First-principles data

DFT (PBE) gives rhombohedral AlNi (R3̄m) a density of states within about 0.2 eV of the Fermi energy of 0.392 states/eV per atom and an avg. Fermi velocity v_F of 6.403 10⁵ m/s.